DFT results

1. CaSnO3 in its perovskite form, stress-free, space group Pnma, pseudocubic axes a ≤ b ≤ c: r²SCAN+rVV10 (remark: this method missed its lab check) soft-mode frequency along a 114 cm-1, soft-mode frequency along b 199 cm-1, soft-mode frequency along c 199 cm-1, soft-mode share of the ionic permittivity along a 0.30, soft-mode share of the ionic permittivity along b 0.16, soft-mode share of the ionic permittivity along c 0.16
2. perovskite SrHfO3, (001) film at +2% biaxial strain, space group Pnma, pseudocubic axes a ≤ b: r²SCAN+rVV10 (remark: this method missed its lab check; r2SCAN+rVV10 missed a lab check of how strain shifts anatase's soft mode) soft-mode frequency along a 112 cm-1, soft-mode frequency along b 112 cm-1, soft-mode frequency along c 121 cm-1, soft-mode share of the ionic permittivity along a 0.27, soft-mode share of the ionic permittivity along b 0.27, soft-mode share of the ionic permittivity along c 0.32
3. Ruddlesden-Popper Sr4Ti3O10, (001) film at -1% biaxial strain, space group Cmce, the ideal Ruddlesden-Popper cell's axes a ≤ b: LDA (remark: the same calculation in r2SCAN+rVV10 missed its lab check; r2SCAN+rVV10 missed a lab check of how strain shifts anatase's soft mode) soft-mode frequency along a 135 cm-1, soft-mode frequency along b 135 cm-1, soft-mode frequency along c 194 cm-1, soft-mode share of the ionic permittivity along a 0.13, soft-mode share of the ionic permittivity along b 0.13, soft-mode share of the ionic permittivity along c 0.30
4. PbTiO3 in its perovskite form, (001) film at -3% biaxial strain, space group P4mm, pseudocubic axes a ≤ b: PBEsol (remark: the same calculation in r2SCAN+rVV10 missed its lab check; functionals give different forms of the perovskite cell; the cell is polar, so this may be a frozen ferroelectric's response; r2SCAN+rVV10 missed a lab check of how strain shifts anatase's soft mode) soft-mode frequency along a 92 cm-1, soft-mode frequency along b 92 cm-1, soft-mode frequency along c 152 cm-1, soft-mode share of the ionic permittivity along a 0.54, soft-mode share of the ionic permittivity along b 0.54, soft-mode share of the ionic permittivity along c 0.59
5. CaTiO3 (perovskite, 8 f.u. cell, 6 La in place of Ca, 6 Al in place of Ti), one quasi-random cell, stress-free, space group Amm2, pseudocubic axes a ≤ b ≤ c: LDA (remark: the same calculation in r2SCAN+rVV10 missed its lab check) soft-mode frequency along a 166 cm-1, soft-mode frequency along b 161 cm-1, soft-mode frequency along c 161 cm-1, soft-mode share of the ionic permittivity along a 0.47, soft-mode share of the ionic permittivity along b 0.29, soft-mode share of the ionic permittivity along c 0.29
6. 4-formula-unit SrTiO3 perovskite supercell with 3 Ba substituted for Sr, lowest arrangement found, (001) film at -1% biaxial strain, space group P4mm, pseudocubic axes a ≤ b: LDA (remark: the same calculation in r2SCAN+rVV10 missed its lab check; functionals give different space groups; for one orientation of the dopants; the cell is polar, so this may be a frozen ferroelectric's response; r2SCAN+rVV10 missed a lab check of how strain shifts anatase's soft mode; omits the quantum motion that keeps real SrTiO3 non-polar) soft-mode frequency along a 87 cm-1, soft-mode frequency along b 87 cm-1, soft-mode frequency along c 172 cm-1, soft-mode share of the ionic permittivity along a 0.81, soft-mode share of the ionic permittivity along b 0.81, soft-mode share of the ionic permittivity along c 0.26
7. perovskite SrTiO3 with 1 Y for Ti and 1 interstitial H in 4 formula units, lowest arrangement found, stress-free, space group P1, pseudocubic axes a ≤ b ≤ c: r²SCAN+rVV10 (remark: this method missed its lab check; the cell is polar, so this may be a frozen ferroelectric's response; omits the quantum motion that keeps real SrTiO3 non-polar) soft-mode frequency along a 93 cm-1, soft-mode frequency along b 113 cm-1, soft-mode frequency along c 174 cm-1, soft-mode share of the ionic permittivity along a 0.24, soft-mode share of the ionic permittivity along b 0.30, soft-mode share of the ionic permittivity along c 0.15
8. SrTiO3 (perovskite, 4 f.u. cell, 1 La in place of Sr, 1 Al in place of Ti), lowest arrangement found, (111) film clamped to the lattice of SrRuO3, space group P1, pseudocubic axes a ≤ b ≤ c: r²SCAN+rVV10 (remark: this method missed its lab check; functionals disagree on how polar it is; for one orientation of the dopants; the cell is polar, so this may be a frozen ferroelectric's response; r2SCAN+rVV10 missed a lab check of how strain shifts anatase's soft mode; omits the quantum motion that keeps real SrTiO3 non-polar) soft-mode frequency along a 75 cm-1, soft-mode frequency along b 60 cm-1, soft-mode frequency along c 140 cm-1, soft-mode share of the ionic permittivity along a 0.22, soft-mode share of the ionic permittivity along b 0.19, soft-mode share of the ionic permittivity along c 0.23